DFT results

The reaction Si2H6(g) + H* → SiH3* + SiH4(g) (exchange with a surface group; the molecule's Si atom gives one of its own H atoms to the leaving group, and takes the surface's) at a surface Si atom on hydrogen-passivated silicon (001) 2×1 surface at −3.0% strain parallel to the surface (surface cell area 2.22 nm²) was studied in r2SCAN+rVV10, where its zero-point vibrational energy (ZPVE) correction to the barrier height, measured from the adsorbed state equals -0.05 eV, its ZPE correction to the transition state energy, referenced to the separated reactants equals -0.01 eV, its change in zero-point energy on adsorption, before reaction equals 0.04 eV and its zero-point energy correction to the reaction energy from the separated reactants to the separated products equals -0.01 eV.